{"compound": "rhombohedral Tl₃AsSe₃", "space_group": "#160", "method": "r2SCAN+rVV10", "computed least direct gap [eV]": 0.74, "experiment": "band gap = 1.3 eV"}
{"compound": "LaTmO3", "space_group": "Pnma", "method": "r2SCAN meta-GGA", "lattice thermal conductivity along a at 300 K by the Boltzmann equation in r2SCAN [W/(m K)]": 2.77, "lattice thermal conductivity along b at 300 K by the Boltzmann equation in r2SCAN [W/(m K)]": 2.78, "lattice thermal conductivity along c at 300 K by the Boltzmann equation in r2SCAN [W/(m K)]": 2.76, "free path beyond which half of the heat is carried at 300 K by the Boltzmann equation in r2SCAN [nm]": 38.1, "mean lattice thermal conductivity with one isotope of each element at 300 K by the Boltzmann equation in r2SCAN [W/(m K)]": 2.77, "share of the heat-carrying phonons' scattering that is by four-phonon collisions at 300 K by the Boltzmann equation in r2SCAN [%]": 18.9}